With r2SCAN meta-GGA, we obtain for Ca₂LaNi₆Pt₃ in R-3m, no. 166 an atomic volume of 16 A^3/atom.
Calculations on NaCrHf₂F₁₁ in P-1, no. 2 with r2SCAN+U yield an atomic volume of 14 A^3/atom.
Calculations on CeAc(BO₃)₂ in C2/c, no. 15 with r2SCAN+U yield an atomic volume of 13 A^3/atom.
Calculations on Fr₂ZrBr₆ in Fm-3m, no. 225 with r2SCAN+rVV10 yield an atomic volume of 36 A^3/atom.
With r2SCAN+U, we obtain for Sr2YGaCr2O7 in Ima2 an atomic volume of 13 A^3/atom.
With r2SCAN meta-GGA, we obtain for Sr4Pd2In3 in C2/m an atomic volume of 31 A^3/atom.
Calculations on YAg6Ga2 in P4/mmm with r2SCAN meta-GGA yield an atomic volume of 19 A^3/atom.
With r2SCAN meta-GGA, we obtain for Rb₄U₃O₈(AsO₄)₂ in P2₁/m, no. 11 an atomic volume of 17 A^3/atom.